Simulation summary

nickel–CH3C(O)CHC(CH2)O fragment on the Si-terminated NiSi2(111) surface / optB88-vdW//rev-vdW-DF2 (remark: the same calculation in rev-vdW-DF2 missed its lab check) / formation energy relative to Ni(s), CH4(g), H2O(g) and H2(g): 3.61 eV
NH adsorbed on β-Si3N4(0001) with 6.0 NH2 and 6.0 NH per nm², coverage 0.67 per nm², intact / r2SCAN+rVV10 (remark: at best metastable, as a reacted form is lower in r2SCAN+rVV10) / min d(N–N) (adsorbate–substrate): 1.46 Å / min. d(H···N), H-bond with surface N-H as the donor: 1.77 Å / largest adsorption-induced change in N-H bond length: -0.020 Å